NaNb2O4(AsO4) (#14), (010) surface by r2SCAN => ionization potential 7.88 eV